DFT results

At the DD-RSH-CAM level, Sb on C's site in C [Fd-3m] (remark: this charge state isn't settled) shows a nearest-neighbour Sb–C distance, charge state +1 of 1.86 angstrom, a distance of the Sb atom from the lattice site, charge +1 of 0.01 angstrom, a nearest-neighbour Sb–C distance, charge state 0 of 1.87 angstrom and a distance of the Sb atom from the lattice site, charge 0 of 0.00 angstrom.